[r2SCAN meta-GGA] S at the Σ17 (410)[001] symmetric tilt grain boundary in fcc Cu, substituting for Cu, 3.79 solute atoms per nm²: shortest S–Cu interatomic distance = 2.29 Å, Bader charge on the sulfur solute = -0.79 e, change in grain boundary normal expansion with respect to the clean boundary = 0.05 Å